crystal & symmetry & system & theory & result \\
\hline
Tb2Rh6Si & Fm-3m & (311) surface & DFT (r2SCAN) & E_surf 2.08 J m-2 \\
orthorhombic Hg5Pb & Pmmn & (021) slab & DFT (PBEsol) & E_vac − EF 4.28 eV \\
cubic CuCo4InS8 & F-43m & - & hybrid DFT (HSE06) & lattice thermal conductivity along the most conductive direction at room temperature from the Boltzmann transport equation with HSE06 14.27 W/m-K \\
orthorhombic Fe5Co6Si & Immm & - & DFT (r2SCAN) & formation energy -0.27 eV atom⁻¹ \\
monoclinic Cu2CdSnTe3S & Cm & - & r2SCAN+rVV10 & average volume per atom 27.3 Å^3/atom \\
rhombohedral Ca3CoIrO6 & R-3c & - & hybrid DFT (HSE06) & calculated minimum direct band gap 1.67 eV \\
tetragonal Ti4GaAl5 & P4/m & - & linear response in r2SCAN & total EPC strength 0.28 \\
orthorhombic NaGdTiO4 & Pbcm & - & r2SCAN+U & G 53 GPa; Young's modulus 138 GPa \\